Zr4Ru7Si6 (Im-3m, cubic), Hf_{Zr}, 1 in every 8 substituted
functional: r2SCAN+SOC
substitutional energy: 0.1 eV

In3Se4 (R-3m, rhombohedral), Hf_{In} (6-fold site), 1 in every 12 substituted
functional: SevenNet-0 (machine-learned potential)
remark: doubtful: it includes the strain energy of another functional's geometry
substitutional energy: -2.2 eV

Mn5Al8 (R3m), Ti substituting for Mn (next to 8 Al and 4 Mn), 1 in 10
functional: r2SCAN
remark: doubtful
substitutional energy: -0.4 eV

kesterite-type Cu2ZnGeS4, Sn_{Zn}, 1 in every 5 substituted
functional: r2SCAN+rVV10
substitutional energy: 2.5 eV

FeAl6 (Cmcm, orthorhombic), Sc_{Al} (site 2 of 3), 1 in every 24 substituted
functional: vdW-DF3-opt1
remark: doubtful: it includes the strain energy of another functional's geometry
substitutional energy: -0.6 eV

Zr3Nb2CN4 (Cm, monoclinic), Ti_{Nb} (next to 3 C and 3 N), 1 in every 6 substituted
functional: LDA
remark: doubtful: it includes the strain energy of another functional's geometry
substitutional energy: -1.0 eV

FeSi-type RuSi, Te_{Ru}, 1 in every 16 substituted
functional: r2SCAN
remark: doubtful
substitutional energy: 5.7 eV

SrPtCuZn (R3m, rhombohedral), Ag_{Zn}, 1 in every 8 substituted
functional: r2SCAN+D3(BJ)-ATM
remark: doubtful
substitutional energy: 0.9 eV

SnGe4S2Te3 (Cm, monoclinic), Se_{S} (3-fold site), 1 in every 6 substituted
functional: SevenNet-l3i5 (machine-learned potential)
substitutional energy: 0.0 eV

Fe3Sn2Ge (P6/mmm, hexagonal), In_{Ge}, 1 in every 6 substituted
functional: revTPSS
remark: not the ground state; doubtful: it includes the strain energy of another functional's geometry
substitutional energy: 0.2 eV

Ga7Al3 (P-1, triclinic), Ge_{Ga} (site 4 of 4), 1 in every 28 substituted
functional: LDA
remark: doubtful: it includes the strain energy of another functional's geometry
substitutional energy: 0.1 eV

orthorhombic LaGaO3 (Pnma, orthorhombic), Cd_{Ga}, 1 in every 8 substituted
functional: r2SCAN+rVV10
substitutional energy: 4.8 eV

Ta7Ni6 (R-3m, rhombohedral), Nb_{Ta} (15-fold site), 1 in every 28 substituted
functional: PBEsol
substitutional energy: 0.1 eV

Y6As5S (C2/m), Gd substituting for Y (site 2 of 2), 1 in 18
functional: PBEsol
substitutional energy: 0.0 eV

SrLaCu2Sb2 (P-3m1), Ca substituting for La, 1 in 4
functional: HSE06
substitutional energy: 0.7 eV

Hf4RhZn (P4/mmm, tetragonal), Ti_{Hf} (13-fold site), 1 in every 16 substituted
functional: AM05
remark: doubtful: it includes the strain energy of another functional's geometry
substitutional energy: 0.2 eV